Simulation summary

HSE06 gives V(Zn)⁰ (site 2 of 3) in La2CuZn4Al3 intermetallic (space group #115) (30-atom supercell) a mean density of states in a window of roughly ±0.4 eV centred on EF of 0.433 states/eV per atom.

rev-vdW-DF2 gives a neutral Al interstitial in Li5AlS4 (space group P21/m) (40-atom cell, from the pure elements) (remark: doubtful: it includes the strain energy of another functional's geometry) a formation energy E_f of 4.44 eV.

HSE06 gives CuAgCdGeTe4 (space group C2) (remark: doubtful: it includes the strain energy of another functional's geometry) an enthalpy of mixing ΔH_mix from the I-42m end members Cu2CdGeTe4 and Ag2CdGeTe4 of 0.853 meV/atom.

r²SCAN predicts that the (10-10) surface of Pt5Al intermetallic (space group #189) (4.1 Å thick film) has a mean NN distance of 2.579 Å, an extent of the slab's atomic coordinates along the surface normal of 2.651 Å and a shortest interatomic contact of 2.561 Å.